Computed values

Q: What does r2SCAN+rVV10 give for hexagonal NbNiB in No. 189?
A: The average DOS within approximately ±0.4 eV of the Fermi level is 0.534 states/eV per atom.

Q: What does LDA give for the orthorhombic Mg2Zn3S5(100) surface in No. 44 (5.8 Å film)?
A: The electron affinity (EA) is 3.57 eV.

Task: estimate the MACE-MPA-0 (machine-learned potential) result for a neutral Ga vacancy defect (site 4 of 4) in monoclinic InGa4AsSb4 in No. 8 (30-atom cell, from the pure elements).
Answer: formation enthalpy 1.36 eV

Q: What does r2SCAN+SOC give for the (10-10) surface of SrMgAu2Ga2 in P-3m1 (3.9 Å film) (remark: doubtful: it includes the strain energy of another functional's geometry)?
A: The surface energy σ is 1.09 J m⁻².

Task: estimate the r2SCAN+rVV10 result for the tetragonal Mo4Cr3(100) surface in No. 139 (6.0 Å film).
Answer: average DOS within approximately ±0.2 eV of the Fermi level 1.168 states/eV per atom

Q: What does SCAN give for Ru2Al3 in I4/mmm?
A: The average DOS within approximately ±0.4 eV of the Fermi level is 0.286 states/eV per atom.

Task: estimate the HSE06 result for a Cd-for-Tl substitution (site 1 of 2) in tetragonal Tl6SBr4 in No. 128 (1 in 24).
Answer: calculated maximum bandgap in the neighbourhood of the Fermi energy 0.943 eV, calculated electronic gap between occupied and empty levels 0.855 eV, total spin moment m_s of the cell 1 μ_B and largest single-site spin moment (m_max) 0.261 μ_B

Task: estimate the PBEsol result for the monoclinic FeNi4Al(100) surface in No. 12 (15.2 Å film).
Answer: surface energy σ 2.62 J m⁻²